Calculated properties

A Rh_{Sn} center in rutile SnO₂ (P4₂/mnm) (charge 0, spin 1/2, about D2h symmetry, nucleus: Sn with 6 O at 2.06 to 2.07 Å, 3.7 Å from the atom with the most spin, mean of 4 alike) was studied in HSE (remark: the isotropic part lacks core polarization), where its isotropic ¹¹⁹Sn hyperfine coupling a equals 5.45 MHz and its axial ¹¹⁹Sn hyperfine coupling b (A∥ = a + 2b) equals 0.36 MHz.

The Si_{Hf}–Sn_{Hf} pair in monoclinic HfO₂ (charge +1, spin 1/2, about C1 symmetry, nucleus: Sn with 6 O at 1.99 to 2.11 Å, part of the defect, 4.86 Å from the atom with the most spin) was studied in PBEsol on HSE06 geometries (remark: the isotropic part lacks core polarization), where its isotropic ¹¹⁹Sn hyperfine coupling a equals 0.16 MHz and its axial ¹¹⁹Sn hyperfine coupling b (A∥ = a + 2b) equals -0.29 MHz.